DFT results

When K2Be3S4 in #72 is calculated with r2SCAN, the volume is 18.8 Å³ per atom.